Computed values

* zinc-blende indium phosphide, Cl substitutional on P, charge +2, no free-carrier scattering, 1e20 defects/cm³: HSE06 (partly with r2SCAN force constants) + T-matrix and Boltzmann transport (remark: the same calculation in r2SCAN missed its lab check on dopants that give free carriers; the defect's scattering is probably a little low) defect contribution to the mean phonon scattering rate at 0.5 THz 0.11 ns⁻¹, defect contribution to the mean phonon scattering rate at 1 THz 3.4 ns⁻¹, defect contribution to the mean phonon scattering rate at 1.5 THz 77 ns⁻¹, defect contribution to the mean phonon scattering rate at 2 THz 49 ns⁻¹, defect contribution to the mean phonon scattering rate at 3 THz 55 ns⁻¹
* beta-silicon nitride, Se substitutional on N, 2c (on the threefold axis) N site, charge +1, no free-carrier scattering, 1e20 defects/cm³: PBEsol (partly with r2SCAN force constants) + T-matrix and Boltzmann transport (remark: the same calculation in r2SCAN missed its lab check on dopants that give free carriers; the defect's scattering is probably a little low; this method makes the pure crystal's conductivity far too high) defect contribution to the mean phonon scattering rate at 2 THz 2.3 ns⁻¹, defect contribution to the mean phonon scattering rate at 3 THz 94 ns⁻¹, defect contribution to the mean phonon scattering rate at 4 THz 300 ns⁻¹, defect contribution to the mean phonon scattering rate at 6 THz 130 ns⁻¹, defect contribution to the mean phonon scattering rate at 8 THz 100 ns⁻¹, defect contribution to the mean phonon scattering rate at 12 THz 120 ns⁻¹
* α-alumina, interstitial Na, charge +1, no free-carrier scattering, 1e20 defects/cm³: r2SCAN + T-matrix and Boltzmann transport (remark: this method missed its lab check on dopants that give free carriers; the defect's scattering is probably a little low) defect contribution to the mean phonon scattering rate at 2 THz 0.27 ns⁻¹, defect contribution to the mean phonon scattering rate at 3 THz 1.4 ns⁻¹, defect contribution to the mean phonon scattering rate at 4 THz 4.7 ns⁻¹, defect contribution to the mean phonon scattering rate at 6 THz 47 ns⁻¹, defect contribution to the mean phonon scattering rate at 8 THz 140 ns⁻¹, defect contribution to the mean phonon scattering rate at 12 THz 160 ns⁻¹
* wurtzite ZnO (space group P63mc), In on Zn's site, charge +1, no free-carrier scattering, 1e20 defects/cm³: r2SCAN + T-matrix and Boltzmann transport (remark: this method missed its lab check on dopants that give free carriers; the defect's scattering is probably a little low) defect contribution to the mean phonon scattering rate at 1.5 THz 3.0 ns⁻¹, defect contribution to the mean phonon scattering rate at 2 THz 23 ns⁻¹, defect contribution to the mean phonon scattering rate at 3 THz 34 ns⁻¹, defect contribution to the mean phonon scattering rate at 4 THz 19 ns⁻¹